{"compound": "a-SiO2 with a surface OH coverage of 4.1 per nm²", "system": "reaction O-H* + HfCp2Cl2 → O-Hf(C5H5)2Cl* + HCl (HfCp2Cl2 = dichlorobis(cyclopentadienyl)hafnium) at a full inhibitor layer of acetic acid (bound by AcOH + OH* → C2H3O2* + H2O; 3.4 per nm²), less one molecule per cell,, surface cell area 1.45 nm²", "method": "rev-vdW-DF2//r2SCAN+rVV10", "remark": "not checked against measurements; one patch of a glass that a learned potential made; the slab has a lower form", "reaction energy from the separated reactants to the adsorbed products [eV]": 0.16}
{"compound": "m-hafnium oxide", "system": "substitutional titanium impurity at the hafnium site, total spin moment of 0 μB in the 0 charge state and 1 μB in the -1 charge state", "method": "HSE06 + one-dimensional multiphonon theory", "remark": "such values missed their lab check badly, and real capture can be far faster", "direct multiphonon-emission cross section for conduction-band electron capture at room temperature, q = 0 [cm²]": 2.1e-16, "direct multiphonon-emission cross section for conduction-band electron capture at 150 K, q = 0 [cm²]": 1.7e-16, "direct multiphonon-emission cross section for conduction-band electron capture at 450 K, q = 0 [cm²]": 3.5e-16, "nonradiative electron capture coefficient at room temperature, direct multiphonon emission, for a center initially in charge state 0 [cm³/s]": 2e-09, "local Arrhenius activation energy of the electron-capture cross-section σn at about 300 K, trap charge 0 before capture [eV]": 0.02}
{"compound": "gaseous BMe2(OH2)", "system": "name: aquadimethylboron", "method": "PBE0-D3(BJ)//ωB97X-D3(BJ)", "remark": "not checked against measurements", "vertical IP [eV]": 6.06, "AIE [eV]": 4.66, "adiabatic electron affinity (anion is a weakly bound complex of fragments) [eV]": 0.37, "anion vertical detachment energy (anion consists of loosely bound fragments) [eV]": 0.83}
{"compound": "gaseous Ti(NCO)(OMe)3", "system": "name: (isocyanato)trimethoxotitanium", "method": "ωB97M-V//ωB97X-D3(BJ)", "remark": "not checked against measurements", "vertical IP [eV]": 10.00, "AIE [eV]": 9.35, "vertical EA [eV]": 0.04, "EA (adiabatic) [eV]": 1.17, "VDE (anion) [eV]": 2.04}
{"compound": "bimolecular oxidative-addition reaction between W(CO)5(g) and HCl(g) producing WHCl(CO)5(g)", "method": "ωB97X-D3(BJ)", "entropy change of the reaction at 298 K and 1 bar [J/(mol K)]": -132.9, "ΣZPE(products) − ΣZPE(reactants) [kJ/mol]": 5.3}
{"compound": "gaseous POF2⁻", "system": "singlet, anion of: difluorooxophosphorus", "method": "ωB97X-D3(BJ)", "net Hirshfeld charge on the P atom [e]": 0.05, "net Hirshfeld charge on the O atom [e]": -0.53, "Hirshfeld charge per F atom [e]": -0.26}
{"compound": "gas-phase dissociative electron attachment e⁻ + nBu → nPr + CH2⁻", "system": "parent molecule: butyl radical", "method": "CCSD(T)//ωB97X-D3(BJ)", "remark": "not checked against measurements", "thermochemical onset at 0 K [eV]": 3.53}
{"compound": "polar orthorhombic (Pca21) HfO2 with Lu on 3.12% of the cation sites and Nb on 3.12% of the cation sites", "system": "stress-free, one quasi-random Hf30LuNbO64 cell", "method": "DFT (PBEsol)", "remark": "not checked against measurements", "Hill average of the bulk modulus, KH [GPa]": 217, "VRH shear modulus [GPa]": 112}
{"compound": "amorphous multicomponent oxide with In, Ga and Zn cations in a mole ratio of 4:1:1", "system": "In atom (bonded to 5 O; to 6 O without the defect; 3.18 Å from the defect) at interstitial H (charge -1; as H on metal; nearest metals Zn at 1.7 Å, In at 2.1 Å, Ga at 2.2 Å, In at 3.2 Å and In at 3.7 Å)", "method": "LAK on r2SCAN geometries", "remark": "such values missed their lab check, which had only other elements; a learned potential made the glass; usually not the lowest form at this charge; includes a lasting rearrangement of the glass", "¹¹⁵In quadrupolar coupling constant C_Q [MHz]": 198}
{"compound": "LaCo2B2", "space_group": "I4/mmm", "system": "r2SCAN structure", "method": "PBEsol + Boltzmann transport with a constant mean free path", "remark": "the same calculation in r2SCAN missed its lab check", "apparent carrier concentration from the magnitude of the mean Hall coefficient at 295 K [×10²² cm⁻³]": 3.39, "carrier Hall mobility normalised to a mean free path of 1 nm at 295 K [cm2/V·s]": 1.31}
{"compound": "amorphous multicomponent oxide with In, Ga and Zn cations in a mole ratio of 3:1:2", "system": "O atom (neighbours Ga at 1.83 Å (which has 5 O), In at 2.08 Å (5 O), In at 2.11 Å (6 O)), defect-free quenched configuration #2, spectral broadening 1 eV, measured ZnO peak used as the energy calibration standard", "method": "LAK with a full core hole on r2SCAN geometries", "remark": "not checked against measurements; a learned potential made the glass", "maximum cross-section σ_max of the 1st of 4 O K-edge absorption peaks [Mb]": 1.13, "O K-edge XAS intensity at the top of peak 2 of 4 (as a cross section) [Mb]": 0.75, "σ_abs at the 3rd of 4 O K-edge peaks [Mb]": 0.61, "O K-edge absorption cross section at the 4th of 4 peaks [Mb]": 0.46}
{"compound": "transition state in the aqueous cleavage of the Si-Cl bond of Si(OH)3-Cl by water (helped by HF)", "system": "3 further explicit waters, etchant at 1 mol/L, direct path with no adduct; at this point: Si-O forms, Si-Cl breaks and 2 H transfers", "method": "ωB97M-V/SMD//B3LYP-D4", "Si(central)–Cl(leaving) Wiberg index": 0.75, "partial charge on the central Si from IAO population analysis [e]": 1.77, "IAO partial charge of the leaving chlorine atom [e]": -0.44, "Wiberg bond index of the forming Si–O bond": 0.20}